Task: estimate the optB86b-vdW result for Bi3Te4 (P-3m1, #164).
Answer: energy of formation -0.2 eV/atom